DFT results

Q: What does DFT (r2SCAN) give for Li9Rh11Ga24 (C2/m)?
A: The magnetic moment per atom is 0.00 μB/atom.